DFT results

hexagonal ordered Ge1.5Si1.5N4 (P-6, #174), nitrogen-site oxygen (next to 3 Ge), 1 in 16; PBEsol0; calculated largest E_g near the Fermi energy 3.862 eV; calculated ε(lowest unoccupied) − ε(highest occupied) 0.000 eV
defect chalcopyrite cadmium gallium selenide; DFT-LDA; calculated largest E_g near the Fermi energy 1.246 eV; calculated ε(lowest unoccupied) − ε(highest occupied) 1.246 eV; vs observed: band gap = 2.43 eV (defect chalcopyrite, 298 K)
monoclinic ordered Ge0.5Si2.5N4 (Pm, #6), neutral vacant silicon site (site 4 of 5), 28-atom cell; r2SCAN meta-GGA; calculated largest E_g near the Fermi energy 3.238 eV; calculated ε(lowest unoccupied) − ε(highest occupied) 0.000 eV
triclinic Pb3S2Se (P-1, #2); HSE06 hybrid DFT; calculated largest E_g near the Fermi energy 0.871 eV; calculated ε(lowest unoccupied) − ε(highest occupied) 0.871 eV
Mg2Hf3O8 (P63mc), Cu substituting for Mg (4-fold site), 1 in 4; HSEsol; calculated largest E_g near the Fermi energy 3.009 eV; calculated ε(lowest unoccupied) − ε(highest occupied) 2.610 eV
molybdenum diselenide (MoSe2), 2D sheet, under +0.5% of biaxial strain in its plane; DFT (PBEsol); calculated largest E_g near the Fermi energy 1.533 eV; calculated ε(lowest unoccupied) − ε(highest occupied) 1.533 eV
monoclinic magnesium metasilicate (MgSiO3) (C2/m, #12), magnesium-site antimony, 25% Sb; HSE06@PBE; calculated largest E_g near the Fermi energy 1.483 eV; calculated ε(lowest unoccupied) − ε(highest occupied) 1.443 eV; net magnetic moment of the simulation cell (spin only) 1 μ_B; maximum spin magnetic moment on a single atom 0.228 μ_B; vs observed: undoped MgSiO3 (enstatite, Pbca): band gap = 8.8 eV (300 K, normal-incidence specular reflectance)
rhombohedral boron subphosphide (B6P) (R-3m, #166), neutral interstitial oxygen, 28-atom cell; HSE06@PBE; calculated largest E_g near the Fermi energy 3.156 eV; calculated ε(lowest unoccupied) − ε(highest occupied) 3.156 eV; vs observed: undoped B6P (boron carbide type, R-3m): band gap = 3.3 eV (300 K, indirect, E perpendicular to c, optical absorption)
rhombohedral ordered Cd0.375Hg0.125Zn0.5Se (R3m, #160); HSE06+D3(BJ)-ATM; calculated largest E_g near the Fermi energy 1.335 eV; calculated ε(lowest unoccupied) − ε(highest occupied) 1.335 eV
rhombohedral ordered ZnS0.5Se0.5 (R3m, #160), zinc-site bismuth (next to 3 S and 1 Se), 1 in 14; DFT (PBEsol); calculated largest E_g near the Fermi energy 1.341 eV; calculated ε(lowest unoccupied) − ε(highest occupied) 0.122 eV
monoclinic SnPtS2Se2 (P2/m, #10), neutral platinum on the selenium site, 24-atom cell; rev-vdW-DF2; calculated largest E_g near the Fermi energy 0.612 eV; calculated ε(lowest unoccupied) − ε(highest occupied) 0.612 eV
triclinic ordered Hf0.5Zr0.5Sn2S4Se2 (P1, #1), neutral vacant selenium site (site 2 of 4), 36-atom cell; HSE06 hybrid DFT (remark: doubtful: the moment doesn't fit the electron count, so bands are partly filled on this k-mesh); calculated largest E_g near the Fermi energy 0.361 eV; calculated ε(lowest unoccupied) − ε(highest occupied) 0.000 eV; net magnetic moment of the simulation cell (spin only) 0.994 μ_B; maximum spin magnetic moment on a single atom 0.143 μ_B
monoclinic ordered In0.5GaAl0.5O3 (Cm, #8); r2SCAN meta-GGA; calculated largest E_g near the Fermi energy 2.497 eV; calculated ε(lowest unoccupied) − ε(highest occupied) 2.497 eV
monoclinic SnSi5Ge6 (Pm, #6), neutral silicon on the germanium site (site 6 of 6), 24-atom cell; DFT (PBE); calculated largest E_g near the Fermi energy 0.256 eV; calculated ε(lowest unoccupied) − ε(highest occupied) 0.256 eV
In3GaSe4 (P3m1), under -2% of biaxial strain in the (0001) plane; r2SCAN+D3(BJ); calculated largest E_g near the Fermi energy 1.155 eV; calculated ε(lowest unoccupied) − ε(highest occupied) 1.155 eV
ScCdInO4 (R3m), Pb substituting for In, 1 in 4; DFT-LDA; calculated largest E_g near the Fermi energy 0.635 eV; calculated ε(lowest unoccupied) − ε(highest occupied) 0.000 eV
monoclinic ordered Sn0.5Ge0.25Si0.25O2 (Pm, #6), tin-site aluminum (site 2 of 2), 25% Al; DFT (PBE); calculated largest E_g near the Fermi energy 1.785 eV; calculated ε(lowest unoccupied) − ε(highest occupied) 0.000 eV
triclinic InGaAlSb3 (P1, #1), neutral gallium on the indium site (site 1 of 2), 24-atom cell; HSE06@PBE; calculated largest E_g near the Fermi energy 0.667 eV; calculated ε(lowest unoccupied) − ε(highest occupied) 0.667 eV
InAl3O6 (R3), neutral O interstitial, 40-atom cell; HSE06@PBE; calculated largest E_g near the Fermi energy 4.786 eV; calculated ε(lowest unoccupied) − ε(highest occupied) 4.786 eV
Mo4S3Se3Te2 (P3m1), neutral Te-on-Se antisite (site 1 of 3), 36-atom cell; HSE06@PBE; calculated largest E_g near the Fermi energy 0.811 eV; calculated ε(lowest unoccupied) − ε(highest occupied) 0.811 eV
In2GaAlO6 (P-6m2); HSE06 hybrid DFT; calculated largest E_g near the Fermi energy 3.552 eV; calculated ε(lowest unoccupied) − ε(highest occupied) 3.552 eV
wurtzite cadmium sulphide; HSE06 hybrid DFT; calculated largest E_g near the Fermi energy 2.277 eV; calculated ε(lowest unoccupied) − ε(highest occupied) 2.277 eV; vs observed: band gap = 2.4 eV (greenockite)
A-lanthana, neutral native lanthanum interstitial, 30-atom cell; HSE06 hybrid DFT; calculated largest E_g near the Fermi energy 4.142 eV; calculated ε(lowest unoccupied) − ε(highest occupied) 0.000 eV; vs observed: undoped La2O3 (P-3m1): band gap = 6.0 eV
trigonal InGa2As3 (P3m1, #156); HSE03; calculated largest E_g near the Fermi energy 0.464 eV; calculated ε(lowest unoccupied) − ε(highest occupied) 0.464 eV